Hf3TiC2Si2 (space group P3m1) | DFT (LDA) | calculated band-gap energy 0.0 eV
monoclinic Zn2CdHgS3Se (space group No. 6) | MACE-MPA-0 (machine-learned potential) | volume 24 A^3/atom